1. Rh (space group Fm-3m), interstitial He, another low site, He next to 4 Rh, 1.65 Å from the nearest ideal Rh site: DFT (r2SCAN) (remark: rough, from a coarse k-mesh) relaxation volume 8.5 Å³
2. amorphous In-Ga-Zn-O (In:Ga:Zn = 1:1:2), O atom (neighbours Zn at 1.95 Å (which has 5 O), Zn at 1.96 Å (4 O), Zn at 2.07 Å (4 O), In at 2.20 Å (4 O); 3.38 Å from the defect) at an O vacancy (charge 0; the missing O was bonded to 2 In and 2 Zn; nearest metals Zn at 1.7 Å, In at 1.7 Å, In at 2.3 Å, Zn at 3.0 Å and Ga at 3.5 Å): LAK with a full core hole on r2SCAN geometries (remark: such values missed their lab check; a learned potential made the glass; the structure isn't a minimum in HSE06) shift of the onset of the O K-edge absorption (relative to the same atom without the defect) -0.04 eV, shift of the centroid of the O K-edge absorption (relative to the same atom without the defect) 0.13 eV